| crystal | space group | system | functional | lattice constant a [Å] | lattice parameter c [Å] | average distance from the dopant site to its 11 nearest neighbors [Å] | ΔV_atom/V_atom [%] |
|---|---|---|---|---|---|---|---|
| ScPtGa | P-62m | W substituting for Sc, 16.7% W | r²SCAN | 7.206 | 3.388 | 2.855 | -1.996 |